Calculated properties

At the r2SCAN with HSE06 band edges level, a Sn-on-Sr antisite (Sn(Sr)) in Sr6SnO8 in Fm-3m, no. 225 (in the growth limit that most favours this defect) (remark: further charges may be stable) shows a formation energy ΔEf with the Fermi level at the center of the bandgap of 0.08 eV. At the r2SCAN+rVV10 level, BiI2Br in C2/m, no. 12 shows a root-mean-square displacement of Bi along one axis at 0 K of 0.041 Å, a root-mean-square displacement of I along one axis at 0 K of 0.050 Å and a root-mean-square displacement of Br along one axis at 0 K of 0.057 Å. At the r2SCAN level, MgAl4S7 in Pmn21, no. 31 (remark: signs depend on the cell's orientation) shows a second harmonic generation (SHG) coefficient d33 of 0.22 pm/V. According to r2SCAN+rVV10, Ba4IrPd in C2/c has a mean atomic volume of 42.2 Å^3/atom. According to r2SCAN, FeNiPd4 in Cmmm, no. 65 has a spectral extent of optical hyperbolicity of 0.00 eV. At the r2SCAN+U level, BaV3O8 in P21/m, no. 11 (absolute temperature 300 K) shows a κph of 1.6 W m-1 K-1, a lattice thermal conductivity κ_pure of isotopically pure material of 1.6 W m-1 K-1, a κL at 100 nm grain size of 1.5 W m-1 K-1, a lattice thermal diffusivity of 0.69 mm²/s and an anharmonic phonon linewidth as a percentage of phonon frequency (weighted by heat capacity) of 4.6. At the r2SCAN level, the 197Au Mössbauer parameters of CuMgAuO4 in Imma, no. 74 shows an Au Mössbauer ΔEQ of -1.27 mm/s, a principal component of the electric field gradient at the gold site of -12.0 ×10²¹ V/m² and an asymmetry parameter of the electric field gradient at Au of 0.13. At the r2SCAN+rVV10 level, B1 MgO(100) on cubic Cu3NbSe4(100) shows a work of separation per unit area of 0.52 J/m2 and an interfacial dipole shift of -1.38 eV. At the r2SCAN+U level, Cu2FeAsO6 in P1 shows a root-mean-square displacement of Cu along one axis at 0 K of 0.040 Å, a root-mean-square displacement of Fe along one axis at 0 K of 0.040 Å, a root-mean-square displacement of As along one axis at 0 K of 0.032 Å and a root-mean-square displacement of O along one axis at 0 K of 0.053 Å. According to r2SCAN+rVV10 with HSE06 band edges, the 2D heterostructure SnSe2/PbI2 has a CBO (SnSe2 − PbI2) of -0.693 eV. According to r2SCAN, the WN/AlGaN2(000-1) interface has a specific interface energy γi of -0.79 J/m2. According to r2SCAN with spin–orbit coupling, TcBr3 in P63/mcm, no. 193 has a magnetocrystalline anisotropy energy of 0.96 meV per magnetic atom.